DFT-r2SCAN gives the HfO4W(100) surface in Cmmm, No. 65 (6.8 Å film) an electron work function of 4.3 eV.
N12-SX gives a (11-20)-cut slab of BaF6Ti (about 7 Å thick, with Br for the outermost F) a calculated energy gap of 3.2 eV.
SevenNet-l3i5 (machine-learned potential) predicts that CrPdV2 in Ama2, No. 40 has a GH of 39.15 GPa, a polycrystalline Young's modulus (Hill) of 110.3 GPa, a maximum zone-centre phonon frequency ω_max of the modelled cell of 275.4 1/cm, an excess enthalpy over a mechanical mixture of Pm-3n Cr3Pd and Pm-3n V3Pd of -54.99 meV atom⁻¹, a ν (Hill average) of 0.409 and a longitudinal sound speed in the polycrystalline material of 5.641 km/s.
PBEsol+DMFT gives Hf substituting for Sc in ScCrS3 in R-3 (1 in 6) a maximum dynamically screened moment of a d shell in the paramagnetic state of 3.264 μB and a largest instantaneous d-electron local moment of 3.460 μB.
DFT-PBEsol predicts that Cd2Mg2STe3 in Cm, No. 8 has a polycrystalline transverse sound velocity of 1.716 km/s and a Debye temperature ΘD from the average sound velocity of 183.2 K.
r²SCAN+D3(BJ) gives a neutral Sc-on-Zr antisite (next to 12 Zn and 4 Zr) in ScZr3Zn8 in P3m1 (36-atom cell, from the pure elements) a formation energy E_f of -0.1 eV.
HISS predicts that the MgO3Si post-perovskite(110) surface (7.7 Å film) has a CBM depth below vacuum of 2.3 eV.
DFT-r2SCAN gives IrGa2 in P-62m a D(E) averaged from about 0.4 eV below to about 0.4 eV above EF of 0.274 states/eV per atom.
r²SCAN+SOC predicts that the IrRu2Si3(110) surface in P4/mmm, No. 123 (10.4 Å film) has an E_surf of 0.9 J m⁻².
DFT-HSE06 predicts that the O4TaTb(010) surface in C2/c, No. 15 (5.5 Å film) has an ionization potential of 8.1 eV.
DFT-PBEsol gives Co3Ga2Mn in Cmmm, No. 65 a lowest ω_opt(Γ) (< 0 if imaginary) of 105.5 1/cm.
optPBE-vdW gives the (100) surface of RbLi2F3 in I4/mmm (9.6 Å film) (remark: doubtful: it includes the strain energy of another functional's geometry) an E_surf of 0.5 J m⁻².
DFT (LDA) gives a nanosheet of Ga2In2S3Se in Cm, No. 8 (1 layer) an energy of cleavage of 0.2 J m⁻².
DD-r²SCANH gives rhombohedral perovskite CoLaO3 a calculated widest band gap in the vicinity of the Fermi level of 1.858 eV and a calculated HOMO-LUMO gap of 1.858 eV. Experiment gives it a band gap of 0.3 eV.
DFT-HSE06 gives the (110) surface of V2NbTa2C5 in I4/mmm (4.3 Å film) a D(E) averaged from about 0.2 eV below to about 0.2 eV above EF of 0.307 states/eV per atom.
DFT-r2SCAN gives a neutral H interstitial defect (H_i) in STe2Zn3 in P6_3mc, No. 186 (36-atom cell, from the pure elements) a formation energy E_f of 1.5 eV.
PET-OMat-S (machine-learned potential) predicts that Pt substituting for Pd in MgPd2Cu in P4/mmm (1 in 16) has a substitutional energy of -0.1 eV.
MACE-MPA-0 (machine-learned potential) predicts that the HgIn6Te4(110) surface in P-1, No. 2 (12.1 Å film) has an E_surf of 0.2 J m⁻².
DFT-r2SCAN gives GaHf4Sb2Zr2 in Amm2, No. 38 a compression modulus of 125 GPa.
DFT-HSE06 gives a neutral Ta-on-Nb antisite (TaNb) in NbTaTi in P3m1, No. 156 (27-atom cell, from the pure elements) (remark: doubtful: it includes the strain energy of another functional's geometry) a formation energy E_f of 0.1 eV.
r²SCAN+rVV10 gives the (110) surface of VNiGa in I4mm (15.1 Å film) a D(E) averaged from about 0.2 eV below to about 0.2 eV above EF of 0.800 states/eV per atom.
DFT-HSE06 predicts that Hg at the Al position (HgAl) (11-fold site) in delta-Al3Ni2 in P-3m1, No. 164 (1 in 18) has a D(E) averaged from about 0.4 eV below to about 0.4 eV above EF of 0.236 states/eV per atom.
DFT-PBEsol predicts that Sb substituting for Si (4-fold site) in La2AuCu4Si3 in C222 (1 in 9) has a substitutional energy of -0.3 eV.
DFT (LDA) gives BaPdGa in P213 a D(E) averaged from about 0.4 eV below to about 0.4 eV above EF of 0.665 states/eV per atom.
DFT-HSE06 predicts that Cu substituting for Ni in ScRhNi4 in F-43m (1 in 16) (remark: doubtful: the cells may be in different spin or electronic states, so their differences needn't come from the stated change) has a D(E) averaged from about 0.4 eV below to about 0.4 eV above EF of 0.413 states/eV per atom, a spin polarisation near the Fermi level of -40.81 %, a total spin moment per cell of 12.67 μB and a largest on-site spin moment of 0.955 μB.
DFT-r2SCAN predicts that the (11-20) surface of Cs5CuSb2 in R-3m (15.9 Å film) has an E_surf of 0.3 J m⁻².
DFT-r2SCAN gives Y2Sc2Cu4O4TeSe3 in I4mm a mean atomic volume of 16 Å^3/atom.
PET-OMat-S+D3(BJ) (machine-learned potential) gives Cu4HfSe6Zr in Pm, No. 6 a compression modulus of 42 GPa.
DFT-HSE06 gives Ge at the Si position (GeSi) (9-fold site) in MgRh6Si4 in P-6m2, No. 187 (1 in 12) (remark: doubtful: it includes the strain energy of another functional's geometry) a substitutional energy of 0.9 eV.
HISS predicts that the BCNa(11-20) surface in P6_3/mmc, No. 194 (8.4 Å film) has a calculated energy gap of 2.2 eV.
DFT-r2SCAN predicts that Al at the Sn position (AlSn) in HfO4Sn in Cmmm, No. 65 (1 in 8) has a cell length a of 6.755 Å, a lattice parameter b of 6.803 Å, a lattice parameter c of 3.183 Å, a doped-site bond distance d_avg, averaged over the 6 nearest neighbours of 1.965 Å and a relative variation of the volume per atom of -1.340 %.
DFT-r2SCAN predicts that Ti at the Nb position (Ti_Nb) in Mo6NbV in P4/mmm, No. 123 (1 in 4) has a D(E) averaged from about 0.4 eV below to about 0.4 eV above EF of 0.541 states/eV per atom.